DFT results

single F-for-O substitution in an amorphous oxide with cation composition In:Ga:Zn = 2:1:3, averaged over sites | r²SCAN (remark: a learned potential made the glass; not checked against measurements; the sites that gave a value needn't be typical) | reaction energy of filling the O vacancy (negative if favourable) (from ½F2, charge +2 when empty and +1 when filled, Fermi level at the conduction band minimum): -4.33 eV
N-doped amorphous Ga-Zn-O (one N_O, Ga:Zn = 5:1), at an O position whose bonds measured 1.84 and 1.86 Å to Ga and 2.03 Å to Zn before the defect was introduced | r²SCAN (remark: a learned potential made the glass; not checked against measurements, and a related check on crystals missed; one site in one model) | reaction energy of filling the O vacancy (negative if favourable) (from ½N2, charge 0 when empty and -1 when filled, Fermi level at the conduction band minimum): -0.59 eV | reaction energy of filling the O vacancy (negative if favourable) (from ½N2, charge +2 when empty and -1 when filled, Fermi level at the conduction band minimum): -1.81 eV
substitutional fluorine impurity (F_O) in low-density (4.75 g cm⁻³) amorphous InGaZnO4, at the oxygen position bound to zinc at 1.95, 2.00 and 2.05 Å and to indium at 2.06 Å before defect formation | HISS (remark: a learned potential made the glass; not checked against measurements; one site in one model) | reaction energy of filling the O vacancy (negative if favourable) (from ½F2, charge 0 when empty and +1 when filled, Fermi level at the conduction band minimum): -4.46 eV | reaction energy of filling the O vacancy (negative if favourable) (from ½F2, charge +2 when empty and +1 when filled, Fermi level at the conduction band minimum): -5.45 eV
F-doped amorphous Ga-Zn-O (one F_O, Ga:Zn = 1:5), at an O position whose bonds measured 1.82 and 1.84 Å to Ga and 1.98 Å to Zn before the defect was introduced | HISS (remark: a learned potential made the glass; not checked against measurements; one site in one model) | reaction energy of filling the O vacancy (negative if favourable) (from ½F2, charge 0 when empty and +1 when filled, Fermi level at the conduction band minimum): -4.22 eV | reaction energy of filling the O vacancy (negative if favourable) (from ½F2, charge +2 when empty and +1 when filled, Fermi level at the conduction band minimum): -5.03 eV
F-doped amorphous Ga-Zn-O (one F_O, Ga:Zn = 2:1), O site, d(O–Ga) = 1.85, 2.03 Å and d(O–Zn) = 2.12, 2.15 Å in the pristine structure | HSE (remark: a learned potential made the glass; not checked against measurements; one site in one model) | reaction energy of filling the O vacancy (negative if favourable) (from ½F2, charge 0 when empty and +1 when filled, Fermi level at the conduction band minimum): -4.19 eV | reaction energy of filling the O vacancy (negative if favourable) (from ½F2, charge +2 when empty and +1 when filled, Fermi level at the conduction band minimum): -4.88 eV
F-doped amorphous In-Ga-O (one F_O, In:Ga = 1:5), at an O position whose bonds measured 1.87 and 1.94 Å to Ga and 2.16 Å to In before the defect was introduced | HSE06 (relaxed in HSE06) (remark: a learned potential made the glass; not checked against measurements; one site in one model) | reaction energy of filling the O vacancy (negative if favourable) (from ½F2, charge 0 when empty and +1 when filled, Fermi level at the conduction band minimum): -3.96 eV | reaction energy of filling the O vacancy (negative if favourable) (from ½F2, charge +2 when empty and +1 when filled, Fermi level at the conduction band minimum): -4.92 eV
single N-for-O substitution in an amorphous oxide with cation composition In:Ga:Zn = 3:1:1, at an O site with original In–O bond lengths of 2.10, 2.18, 2.23 and 2.40 Å | HSE06 (relaxed in HSE06) (remark: a learned potential made the glass; not checked against measurements, and a related check on crystals missed; one site in one model) | reaction energy of filling the O vacancy (negative if favourable) (from ½N2, charge 0 when empty and -1 when filled, Fermi level at the conduction band minimum): 0.08 eV | reaction energy of filling the O vacancy (negative if favourable) (from ½N2, charge +2 when empty and -1 when filled, Fermi level at the conduction band minimum): 0.46 eV
F on O's site in amorphous In-Zn oxide (In:Zn = 1:3), at an O site originally bonded to Zn at 1.98 Å, Zn at 2.03 Å, Zn at 2.04 Å, In at 2.06 Å | HSE06 (relaxed in HSE06) (remark: a learned potential made the glass; not checked against measurements; one site in one model) | reaction energy of filling the O vacancy (negative if favourable) (from ½F2, charge 0 when empty and +1 when filled, Fermi level at the conduction band minimum): -4.55 eV | reaction energy of filling the O vacancy (negative if favourable) (from ½F2, charge +2 when empty and +1 when filled, Fermi level at the conduction band minimum): -3.96 eV
single F-for-O substitution in an amorphous oxide with cation composition In:Ga:Zn = 1:3:6, oxygen position formerly bound to one gallium (1.82 Å) and two zinc atoms (1.87, 1.94 Å) | HISS (remark: a learned potential made the glass; not checked against measurements; one site in one model) | reaction energy of filling the O vacancy (negative if favourable) (from ½F2, charge 0 when empty and +1 when filled, Fermi level at the conduction band minimum): -3.49 eV | reaction energy of filling the O vacancy (negative if favourable) (from ½F2, charge +2 when empty and +1 when filled, Fermi level at the conduction band minimum): -5.42 eV
N-doped amorphous Ga-Zn-O (one N_O, Ga:Zn = 1:1), at an O position whose bonds measured 1.80 and 1.83 Å to Ga and 1.95 Å to Zn before the defect was introduced | r²SCAN (remark: a learned potential made the glass; not checked against measurements, and a related check on crystals missed; one site in one model) | reaction energy of filling the O vacancy (negative if favourable) (from ½N2, charge 0 when empty and -1 when filled, Fermi level at the conduction band minimum): 0.42 eV | reaction energy of filling the O vacancy (negative if favourable) (from ½N2, charge +2 when empty and -1 when filled, Fermi level at the conduction band minimum): -0.43 eV
N-doped amorphous In-Ga-O (one N_O, In:Ga = 1:2), at an O position whose bonds measured 1.81 and 1.86 Å to Ga and 2.06 Å to In before the defect was introduced | HSE06 (relaxed in HSE06) (remark: a learned potential made the glass; not checked against measurements, and a related check on crystals missed; one site in one model) | reaction energy of filling the O vacancy (negative if favourable) (from ½N2, charge 0 when empty and -1 when filled, Fermi level at the conduction band minimum): 0.46 eV | reaction energy of filling the O vacancy (negative if favourable) (from ½N2, charge +2 when empty and -1 when filled, Fermi level at the conduction band minimum): -0.65 eV
N-doped amorphous In-Zn-O (one N_O, In:Zn = 2:1), at an O site with original In–O bond lengths of 2.13, 2.17, 2.18 and 2.24 Å | HSE06 (relaxed in HSE06) (remark: a learned potential made the glass; not checked against measurements, and a related check on crystals missed; one site in one model; the glass itself moved as HSE06 relaxed it) | reaction energy of filling the O vacancy (negative if favourable) (from ½N2, charge +2 when empty and -1 when filled, Fermi level at the conduction band minimum): 2.64 eV